Formula  Case  Functional  Remark  Interatomic distance between the reacting tantalum and chlorine atoms at the transition state [angstrom]  Interatomic distance between the reacting chlorine and molybdenum atoms at the transition state [angstrom]
bare Mo(110)  reaction TaCl5 → TaCl4* + Cl* at a full inhibitor layer of aniline (bound by aniline → C6H6N* + ½ H2; 2.6 per nm²), 1.54 nm² cell  r2SCAN+rVV10  an unconfirmed saddle; the inhibitors move aside, over an unknown barrier  3.95  3.52